Computed values

Sr7Cu8MnO16 [I-4m2] / r²SCAN+U (remark: the magnetic order is undecided) / magnetic moment 0.16 μB per atom
NaTa3N5 [Cmcm] / PBEsol / magnetic moment 0.00 μB per atom
Er4CuS3 [Cmmm] / r2SCAN (remark: 4f moments left out) / magnetic moment 0.00 μB per atom
Ba2HoSbO6 [Fm-3m] / r2SCAN (remark: 4f moments left out) / magnetic moment 0.00 μB per atom
Hf7Sn8VF48 [I4/mmm] / r²SCAN0 (remark: the magnetic order is undecided) / magnetic moment 0.02 μB per atom
β-Ge3N4 / r2SCAN / magnetic moment 0.00 μB per atom
rock-salt YBi / r²SCAN+rVV10 / magnetic moment 0.00 μB per atom
ZnGa2GeN4 [I-42m] / HSE06 / magnetic moment 0.00 μB per atom
Co4AlGe3 [R3] / r2SCAN / magnetic moment 0.38 μB per atom
Hg2SnSiP4 [I-4] / r²SCAN+rVV10 / magnetic moment 0.00 μB per atom
Gd3InO [Pm-3m] / r²SCAN+rVV10 / magnetic moment 0.00 μB per atom
BaCdS2 [Pnma] / r²SCAN+rVV10 / magnetic moment 0.00 μB per atom